Calculated properties

1. oxidative-addition pathway from Ir(acac)(CO)2 + CH3OH to IrH(CH3O)(acac)(CO)2 in the gas phase, acac: acetylacetonate: ωB97M-V//ωB97X-D3(BJ) (remark: this method missed its lab check on transition metals' reaction enthalpies) ΔHr(T = 298 K) 33.9 kJ mol⁻¹, ΔG of reaction at 100 °C and 1 bar 96.1 kJ mol⁻¹, ΔG of reaction at 200 °C and 1 bar 113.3 kJ mol⁻¹, ΔG of reaction at 300 °C and 1 bar 130.3 kJ mol⁻¹, ΔG of reaction at 400 °C and 1 bar 147.3 kJ mol⁻¹
2. orthorhombic (Pca2_1) Hf0.5Zr0.5O2(001) ferroelectric capacitor with Nb(110) electrodes at zero bias, 8 cation planes thick, ordered alloy, bcc Nb strained to fit the film, abrupt single-domain model, polarization counted from cubic fluorite, at the interface that the polarization points toward: r2SCAN+rVV10 (remark: not checked against measurements; the film reconstructed here) areal number density of film O to electrode Nb contacts 15.1 per nm², minimum d(O–Nb) across the interface (film O, electrode Nb) 2.09 angstrom, average O–Nb contact length (O in the film, Nb in the electrode) 2.27 angstrom, areal number density of film Zr to electrode Nb contacts 16.4 per nm², minimum d(Zr–Nb) across the interface (film Zr, electrode Nb) 2.84 angstrom, average Zr–Nb contact length (Zr in the film, Nb in the electrode) 3.27 angstrom
3. reaction Ta(CH3)3Cl2* + AlI2* → Ta(CH3)3Cl* + AlClI2* on the Al-terminated Al3Ta(110) surface: optB88-vdW//rev-vdW-DF2 (remark: this method puts whole depositions too far uphill; an adsorbed state has a lower form, perhaps behind a barrier) ΔE of reaction with adsorbates at infinite separation -2.05 eV
4. amorphous InGaZnO4, O atom (bonded to 1 In, 1 Ga and 2 Zn; 3.82 Å from the defect) at interstitial H (charge +1; as a hydroxyl; nearest metals Zn at 2.5 Å, Ga at 2.5 Å, In at 2.6 Å, Zn at 2.6 Å and In at 2.9 Å): r2SCAN meta-GGA (remark: not checked against measurements; a learned potential made the glass; includes a lasting rearrangement of the glass; without the cell's charged background, about 0.2 eV higher per unit of positive charge; with the core hole its sign may differ) initial-state O 1s core-level shift (CLS) from the mean O binding energy in the defect-free film 0.09 eV, defect-induced initial-state shift in the O 1s binding energy of the same atom -0.27 eV
5. an O vacancy with added H near the interface of amorphous Al2O3 on amorphous In3GaZn2O8, 0.4 Å into the amorphous Al2O3 from interface 1: HISS (remark: one site in one model; not checked against measurements) binding energy with respect to atomic H (positive = exothermic binding), q = +1 → +1 3.88 eV
6. gas-phase reaction AlH(CH3)2 → Al(CH3) + CH4: transition-state theory on ωB97M(2)//PBE0-D3(BJ) with Lindemann falloff (remark: the same calculation in ωB97M-V missed its lab check on main-group rates) log10 k (s⁻¹) at 300 °C in 100 Pa N2 -16.1
7. zinc-blende SiC, Cl at the C position, defects of charge +1 at 1×10²⁰ cm⁻³, 300 K, single-mode relaxation time approximation, no scattering by free electrons or holes: PBEsol (partly with r2SCAN force constants) + T-matrix and Boltzmann transport (remark: the same calculation in r2SCAN missed its lab check on dopants that give free carriers; the defect's scattering is probably a little low; may not be converged in the phonon mesh; from a small supercell, whose images affect the defect strongly) vibrational frequency below which modes carry 50% of the phonon heat flux 2.6 THz, MFP at the 50% point of the phonon thermal conductivity accumulation function 1300 nm
8. the gas-phase abstraction Rh(acac)(cod) + H → Rh(cyclo[CH2CH2CHCHCH2CHCHCH])(acac) + H2, acac: acetylacetonate, cod: 1,5-cyclooctadiene: ωB97X-D3(BJ) R_C–H (reacting bond in reactant 1) 1.11 angstrom, MBO of the reacting C–H bond in reactant 1 0.94, Hirshfeld charge q_Rh in reactant 1 0.34 e, Hirshfeld atomic charge of the carbon at the reaction centre in the first reactant -0.07 e